DFT results

* Li2MgZnAs2 in P-4m2: AFQMC cohesive energy 2.748 eV atom⁻¹
* NaLiClBr in Pmm2: AFQMC cohesive energy 3.259 eV atom⁻¹